Simulation summary

Q: What does r2SCAN give for the La_Hf–La_Zr pair in HZO (#7) (an ordered alloy) (remark: the host may rearrange around La_Hf–La_Zr(+2); the host may rearrange around La_Hf–La_Zr(+1))?
A: The transition level above valence band (+2/+1) is -0.04 eV.

Task: estimate the HSE06 result for a (112)-oriented surface of BaPdF4 (#140) (terminated by F over 2 F, from the bulk band edges).
Answer: ionization energy 7.07 eV

Q: What does r2SCAN give for a (001)-oriented surface of Ag4Cu3F10 (#139) (terminated by CuF2 over AgF, CuF2 and Ag)?
A: The work function is 5.51 eV.

Task: estimate the r2SCAN+rVV10 result for a (010)-oriented surface of Rb2Se3 (#36) (terminated by Se over 2 Se).
Answer: theoretical gap at face 0.46 eV

Q: What does HSE06 give for C on N's site in CdGeN2 (Pna21) (site 4a at 0.11 0.16 0.42)?
A: The transition level above valence band (+3/0) is 0.60 eV, the transition level below conduction band (+3/0) is 1.67 eV, the transition level above valence band (0/-1) is 1.37 eV and the transition level below conduction band (0/-1) is 0.90 eV.

Q: What does HSE06 give for the F_O–F_O pair in rutile titanium dioxide (#136) (remark: sensitive to the host's soft mode)?
A: The binding energy (positive if they attract) (F_O(+1) + F_O(+1) → F_O–F_O(+2)) is 0.07 eV and the binding energy (positive if they attract) (F_O(0) + F_O(0) → F_O–F_O(0)) is 0.03 eV.

Q: What does r2SCAN with HSE06 band edges give for Sn_i in ilmenite-type magnesium metastannate?
A: The unpaired electrons (charge +4) is 0.00, the unpaired electrons (charge +3) is 1, the unpaired electrons (charge +2) is 0.00 and the unpaired electrons (charge 0) is 0.00.

Task: estimate the r2SCAN with HSE06 band edges result for O_i in BaAg2O2 (#141) (remark: further charges may be stable).
Answer: unpaired electrons (charge 0) 0.00, unpaired electrons (charge -1) 1 and unpaired electrons (charge -2) 0.00